DFT results

Ca2NbO3N in Pca21 / the Bethe-Salpeter equation (on r²SCAN's bands) / Bethe-Salpeter binding energy Eb of the first singlet exciton: 0.514 eV / E(first bright exciton) − E(S1): 0.000 meV / E(first non-dark singlet) − E(S1): 0.000 meV / total oscillator strength of the first bright excitonic transition: 1.15 per nm³ / oscillator strength of the first bright exciton along its strongest polarization direction: 3.5 per nm³ / E(S1) − E(T1): 190.5 meV
Ba2Ca2Sb2Te in P212121 / r²SCAN+rVV10 / net spin moment: 0.00 Bohr magnetons per atom
spinel cadmium cobaltite / r²SCAN+U / computed bandgap energy: 2.47 eV
Cs2PtHg in R3m / r²SCAN / net spin moment: 0.00 Bohr magnetons per atom
CdSiSe2S in C2/m / r²SCAN / ΔHf: -0.68 eV atom⁻¹
LuCCl in C2/m / r²SCAN+rVV10 / plasma frequency averaged over directions in the layer plane: 5.03 eV
Heusler YbAu2In / r²SCAN / Drude plasma frequency calculated with r2SCAN: 5.62 eV / electrical resistivity of a square nanowire 8 nm wide at 300 K (r2SCAN): 27.6 uOhm cm / ρph(77 K) from Ziman's formula with r2SCAN: 4.11 uOhm cm / r2SCAN relative temperature coefficient of the electron-phonon resistivity, d(ln ρ)/dT, at 300 K: 0.34 % per K / τ_Drude(300 K): 8.9 fs / r2SCAN electrical resistivity anisotropy ratio (max/min): 1
Be3PdS4 in P42/mmc / HSE06 / ΔHf: -1.03 eV atom⁻¹
NbMoN in P4/nmm / r²SCAN / V/N: 12.4 Å^3/atom
B3PS2 in R3m / r²SCAN+rVV10 / net spin moment: 0.00 Bohr magnetons per atom
ZnSe2S in Ama2 / r²SCAN / ρ_calc: 4.09 g/cm³ / energy relative to the most stable decomposition products: 245 meV per atom / energy of cohesion: 2.62 eV atom⁻¹
HoHf3TaC5 in R3m / r²SCAN (remark: 4f levels left out) / computed bandgap energy: 0.00 eV
LiMgCdIn in I-4m2 / r²SCAN / ρ_calc: 5.21 g/cm³ / energy relative to the most stable decomposition products: 31 meV per atom / energy of cohesion: 1.90 eV atom⁻¹ / electronic density of states at the Fermi level N(EF): 0.29 per eV per atom
Cs2PdSe2 in Immm / HSE06 / computed bandgap energy: 1.89 eV
rhombohedral cesium triiodogermanate / r²SCAN+rVV10 with independent particles and HSE06's gap, where absorption reaches 1 per μm / photon energy at α = 1 × 10⁴ cm⁻¹: 1.19 eV
HgZnTe2 in R3m / r²SCAN+rVV10 / V/N: 31.3 Å^3/atom
PbV2O6 in R3m / r²SCAN / ρ_calc: 5.90 g/cm³ / energy relative to the most stable decomposition products: 113 meV per atom / energy of cohesion: 5.43 eV atom⁻¹ [measured: PbV2O6 (Pnma): density = 5.88 g/cm³]
Sc2PbC MAX phase / r²SCAN+rVV10 / ρ_calc: 6.91 g/cm³ / energy relative to the most stable decomposition products: -72 meV per atom / energy of cohesion: 5.58 eV atom⁻¹ / electronic density of states at the Fermi level N(EF): 0.50 per eV per atom
magnesium wolframate in P21212 / r²SCAN+rVV10 / ρ_calc: 6.95 g/cm³ / energy of cohesion: 6.19 eV atom⁻¹ [measured: MgWO4 (P2/c): density = 6.89 g/cm³]
CuI7 in P1 / r²SCAN+rVV10 / ΔHf: -0.04 eV atom⁻¹
Pb2BiCl in P63/mmc / r²SCAN with spin-orbit coupling / signed inversion gap at the r2SCAN level (positive if normal, negative if inverted): -1.58 eV
CaCd2As2 in P-3m1, temperature: 300, grain: 50 / Boltzmann equation in PET-MAD (on a structure that the potential relaxed and DFT didn't) / orientationally averaged κph at T = 300 K from the BTE with MLIP force constants: 2.30 W/mK / lattice contribution to the thermal conductivity at 300 K, maximum over all directions (Boltzmann transport, machine-learnt potential): 2.40 W/mK / smallest principal value of the MLIP-based BTE lattice thermal conductivity tensor at 300 K: 2.10 W/mK / lattice thermal conductivity anisotropy ratio κ_max/κ_min at 300 K (BTE, machine-learned potential): 1.14 / average isotopically pure lattice thermal conductivity at 300 K (BTE, machine-learning potential): 2.30 W/mK / average fractional linewidth Γ/ω at T = 300 K from the phonon BTE with an ML potential: 3.8 %
SeSBr2 in Cc / r²SCAN+rVV10 / ρ_calc: 3.83 g/cm³ / energy relative to the most stable decomposition products: 41 meV per atom / energy of cohesion: 2.24 eV atom⁻¹
cubic perovskite CsHgF3 in Pm-3m / r²SCAN / static relative permittivity: 11.8